First-principles data

1. wurtzite GaN, scandium–manganese defect pair (Sc(Ga)–Mn(Ga)), charge -1, spin 5/2, about Cs symmetry, nucleus: Ga with 4 N at 1.90 to 1.96 Å, 3.19 Å from the atom with the most spin, mean of 2 alike: DD-PBE0 on HSE06 geometries (remark: the isotropic part lacks core polarization) Fermi contact term for ⁶⁹Ga 9.58 MHz, ⁶⁹Ga anisotropic hyperfine parameter b (A∥ = a + 2b) 0.57 MHz
2. beta-Ga2O3 (C2/m), Li on Ga's site next to interstitial Li, charge 0, spin 1/2, on the Ga site with 4 O at a mean 1.84 Å, about C1 symmetry, nucleus: Ga with 4 O at 1.82 to 1.87 Å, 3.26 Å from the atom with the most spin: r2SCAN on HSE06 geometries (remark: a lower, rearranged state exists; the isotropic part lacks core polarization; in a test radical the isotropic part was over 25% off the all-electron value) Fermi contact term for ⁶⁹Ga -23.2 MHz, ⁶⁹Ga anisotropic hyperfine parameter b (A∥ = a + 2b) 0.62 MHz